DFT results

AgZn5 (space group Cmmm), -1.5% uniaxial strain along [010] by r²SCAN → a-axis lattice constant 3.892 Å, b-axis lattice constant 11.64 Å, cell length c 3.853 Å, ρ 8.271 g/cc, average nearest-neighbor distance 2.692 Å, shortest Zn nearest-neighbour distance 2.669 Å
In$_{5}$GaP$_{3}$Sb$_{3}$ (space group P3m1, No. 156) by r²SCAN → a-axis lattice constant 4.353 Å, cell length c 21.47 Å, ρ 5.193 g/cc, average nearest-neighbor distance 2.614 Å
Fe$_{8}$Al$_{2}$Si (space group C2/m, No. 12), moments aligned ferromagnetically by GGA-PBEsol → a-axis lattice constant 11.61 Å, b-axis lattice constant 3.916 Å, cell length c 6.126 Å, ρ 7.318 g/cc, average nearest-neighbor distance 2.381 Å, interaxial angle β in the conventional cell 120.5 °
BaMnNiP$_{2}$ (space group I$\bar{4}$m2, No. 119) by r²SCAN → a-axis lattice constant 3.770 Å, cell length c 12.71 Å, ρ 5.754 g/cc, average nearest-neighbor distance 2.444 Å, shortest Ba nearest-neighbour distance 3.333 Å, d$_{max}$ from Ba to its first coordination shell 3.770 Å
Ag$_{2}$CdSnSTe$_{3}$ (space group Cm, No. 8), Cm atomic arrangement with 67% mixed pairs by HSE06 → a-axis lattice constant 8.786 Å, b-axis lattice constant 8.980 Å, cell length c 7.708 Å, ρ 5.679 g/cc, average nearest-neighbor distance 2.615 Å
Ta$_{4}$Os$_{2}$NiPdSn$_{4}$ (space group I$\bar{4}$, No. 82), biaxial ε$_{∥}$ = -1.5%, (001) plane by HSE06 → a-axis lattice constant 6.047 Å, cell length c 12.45 Å, ρ 12.73 g/cc, average nearest-neighbor distance 2.599 Å, shortest Pd nearest-neighbour distance 2.653 Å, d$_{max}$ from Pd to its first coordination shell 2.690 Å
Hf2NbMo3 (space group R-3m) by r²SCAN → a-axis lattice constant 5.351 Å, cell length c 13.33 Å, ρ 11.12 g/cc, average nearest-neighbor distance 2.836 Å, shortest Nb nearest-neighbour distance 2.706 Å, d$_{max}$ from Nb to its first coordination shell 2.706 Å
α-Fe2O3 (space group R-3c) by r²SCAN → a-axis lattice constant 5.093 Å, cell length c 13.77 Å, ρ 5.143 g/cc, average nearest-neighbor distance 1.966 Å [experimental value: a = 5.04, c = 13.76 Å (hematite), density 5.24 g/cm³ (hexagonal)]